DFT results

| Formula | Space group | Case | Method | Calculated direct band gap [eV] | measured |
|---|---|---|---|---|---|
| NaBiSeTe | R3m | - | HSE06@PBE | 1.902 | - |
| Rb3TaO8 | I-42m | - | r²SCAN | 4.059 | - |
| antifluorite dilithium sulfide | - | +2% biaxial strain parallel to (001) | PBEsol | 3.998 | - |
| ZnGeN2 (zinc germanium dinitride) | P21/c | uniaxially strained by +2% along [100] | HSE06@PBE | 2.722 | unstrained ZnGeN2 (orthorhombic, Pna21): band gap = 3.3 eV (direct) |